{"formula": "Be8Ge8BiAs3P12", "sg": "C2, no. 5", "case": "light: sun, lifetime: 1, gap: HSE06, bands: semilocal", "xc": "AMSET (on r²SCAN's bands)", "electron drift mobility in the PV cell [cm²/Vs]": 553.4, "hole mobility (μ_h) of the cell's absorber [cm²/Vs]": 639.2}
{"formula": "InSiTe3", "sg": "R-3, no. 148", "case": "light: sun, lifetime: 1, gap: HSE06, bands: semilocal", "xc": "AMSET (on r²SCAN's bands)", "electron drift mobility in the PV cell [cm²/Vs]": 82.8, "hole mobility (μ_h) of the cell's absorber [cm²/Vs]": 103.5}